Computed values

r²SCAN+rVV10 run on Ba-doped tetragonal (P42/nmc) HfO₂ with Ba on 3.12% of cation sites and compensating vacancies on 1.56% of O sites, epitaxially strained to the (001) plane of the polar phase at -1% biaxial strain, in its own lowest-energy orientation, single Hf₃₁BaO₆₃ SQS (remark: this method missed its lab check; the tetragonal cell is distorted, and is tetragonal only on average) finished: tr(ε^S)/3 (static, relative) = 31.7, static εzz at fixed strain, z along the film normal and the fourfold axis normal to z = 31.2, smallest principal static relative permittivity, strain-clamped = 25.0, intermediate principal clamped static permittivity ε^S = 28.7, maximum principal value of the clamped static dielectric tensor (constant strain) = 41.5
r²SCAN+rVV10 run on Sc-doped polar orthorhombic Hf₀.₅Zr₀.₅O₂ (Pca2₁) with Sc on 6.25% of cation sites and charge-compensating vacancies on 1.56% of O sites, (001) film, εxx = εyy = +1%, single SQS cell (Hf₁₅Zr₁₅Sc₂O₆₃) (remark: not checked against measurements) finished: tr(ε^S)/3 (static, relative) = 23.6, film k value (static, out-of-plane, fixed strain) = 24.9, orientationally averaged ε∞ = 4.85, static dielectric constant for E ∥ a (long axis), clamped cell = 20.5, constant-strain static dielectric constant, b-axis component = 25.4, ε33^S (static, polar axis c) = 24.9
r²SCAN+rVV10 run on HfO₂:Sc (6.25 cat%) in the monoclinic P21/c phase with compensating V_O on 1.56% of sites, epitaxially strained to the (001) plane of the polar phase at +3% biaxial strain, in its own lowest-energy orientation, single Hf₃₀Sc₂O₆₃ SQS (remark: not checked against measurements) finished: tr(ε^S)/3 (static, relative) = 17.5, static permittivity normal to the film at fixed strain, with its long axis in the film's plane and its twofold axis in the film's plane = 19.1, orientationally averaged ε∞ = 4.52, smallest principal static relative permittivity, strain-clamped = 15.1, intermediate principal clamped static permittivity ε^S = 18.3, maximum principal value of the clamped static dielectric tensor (constant strain) = 19.2
PBEsol run on P21/c-Hf₀.₅Zr₀.₅O₂, epitaxially strained to the (001) plane of the polar phase at +2% biaxial strain, in its own lowest-energy orientation, single Hf₁₆Zr₁₆O₆₄ SQS (remark: not checked against measurements) finished: tr(ε^S)/3 (static, relative) = 19.3, static permittivity normal to the film at fixed strain, with its long axis in the film's plane and its twofold axis in the film's plane = 22.1, orientationally averaged ε∞ = 5.11, smallest principal static relative permittivity, strain-clamped = 16.2, intermediate principal clamped static permittivity ε^S = 19.5, maximum principal value of the clamped static dielectric tensor (constant strain) = 22.1
r²SCAN run on ZrO₂, polar orthorhombic Pca21 structure, O sublattice 1.56% vacant with no charge compensation, (111)-oriented layer strained +2% along both in-plane axes, Zr₃₂O₆₃ cell (remark: not checked against measurements) finished: tr(ε^S)/3 (static, relative) = 28.8, film k value (static, out-of-plane, fixed strain) = 27.5, orientationally averaged ε∞ = 5.24, static dielectric constant for E ∥ a (long axis), clamped cell = 22.8, constant-strain static dielectric constant, b-axis component = 31.1, ε33^S (static, polar axis c) = 32.4
LDA run on CaZrO₃ (perovskite), (001) film at +3% biaxial strain, space group Cc, pseudocubic axes a ≤ b, single domain at 0 K and fixed strain (remark: not checked against measurements) finished: orientationally averaged static dielectric constant = 22.5, out-of-plane ε(0) = 19.6, static dielectric constant along a = 23.7, static permittivity εb = 24.0, static permittivity εc = 19.6
r²SCAN run on Y-doped polar orthorhombic HfO₂ (Pca2₁) with Y on 6.25% of cation sites and charge-compensating vacancies on 1.56% of O sites, (111) film, εxx = εyy = -1%, single SQS cell (Hf₃₀Y₂O₆₃) (remark: not checked against measurements) finished: tr(ε^S)/3 (static, relative) = 21.0, film k value (static, out-of-plane, fixed strain) = 21.5, orientationally averaged ε∞ = 4.65, static dielectric constant for E ∥ a (long axis), clamped cell = 18.6, constant-strain static dielectric constant, b-axis component = 22.3, ε33^S (static, polar axis c) = 22.0
HSE06 run on ZrO₂:Dy (18.8 cat%) in the monoclinic P21/c phase with compensating V_O on 4.69% of sites, cell and ions relaxed to zero stress, single Zr₂₆Dy₆O₆₁ SQS cell finished: tr(ε^S)/3 (static, relative) = 18.7, smallest principal static relative permittivity, strain-clamped = 16.6, intermediate principal clamped static permittivity ε^S = 19.1, maximum principal value of the clamped static dielectric tensor (constant strain) = 20.2
PBEsol run on Cd-doped tetragonal (P42/nmc) HfO₂ with Cd on 9.38% of cation sites and compensating vacancies on 4.69% of O sites, cell and ions relaxed to zero stress, single Hf₂₉Cd₃O₆₁ SQS cell (remark: the same calculation in r2SCAN+rVV10 missed its lab check; the tetragonal cell is distorted, and is tetragonal only on average; linear only in small fields) finished: tr(ε^S)/3 (static, relative) = 31.2, smallest principal static relative permittivity, strain-clamped = 25.1, intermediate principal clamped static permittivity ε^S = 30.8, maximum principal value of the clamped static dielectric tensor (constant strain) = 37.5
HSE06 run on polar orthorhombic (space group No. 29) Hf₀.₅Zr₀.₅O₂ co-substituted with La (3.12% of cation sites) and Gd (3.12% of cation sites) plus compensating O-site vacancies (1.56% of O sites), cell and ions relaxed to zero stress, single Hf₁₅Zr₁₅LaGdO₆₃ SQS cell finished: tr(ε^S)/3 (static, relative) = 23.4, static dielectric constant for E ∥ a (long axis), clamped cell = 20.4, constant-strain static dielectric constant, b-axis component = 24.5, ε33^S (static, polar axis c) = 25.2
HSE06 run on Y-doped polar orthorhombic Hf₀.₂₅Zr₀.₇₅O₂ (Pca2₁) with Y on 12.5% of cation sites and charge-compensating vacancies on 3.12% of O sites, cell and ions relaxed to zero stress, single Zr₂₁Hf₇Y₄O₆₂ SQS cell (remark: a more distorted form of the stress-free polar phase is lower) finished: tr(ε^S)/3 (static, relative) = 24.5, static dielectric constant for E ∥ a (long axis), clamped cell = 21.1, constant-strain static dielectric constant, b-axis component = 24.0, ε33^S (static, polar axis c) = 28.3
r²SCAN run on monoclinic (P21/c) HfO2 with Lu on 6.25% of the cation sites and compensating vacancies on 1.56% of the O sites, clamped to the polar phase's (001) plane at 0% biaxial strain, in its own lowest orientation, one quasi-random Hf30Lu2O63 cell (remark: not checked against measurements) finished: tr(ε^S)/3 (static, relative) = 17.4, static κ normal to the film at fixed strain, long axis out-of-plane, 2-fold axis in-plane = 14.9, orientationally averaged ε∞ = 4.51, smallest principal static relative permittivity, strain-clamped = 14.5, intermediate principal clamped static permittivity ε^S = 18.7, maximum principal value of the clamped static dielectric tensor (constant strain) = 18.9